Crystal; Symmetry; System; Theory; Result
Na₂AuBi₂; C2/m; -; HSEsol; "density 7.93 g/cm³; energy above competing phases 39 meV/atom"
Hf₃SiO₈; P-43m; -; r²SCAN0; volume 10.3 Å³/atom
Fe₃B₂; P4/mbm; -; DFT-PBEsol; net moment 1.02 μB/atom
ZnBeGe2N4; I-42m; (100) surface; DFT-r2SCAN; surface energy 2.43 J/m2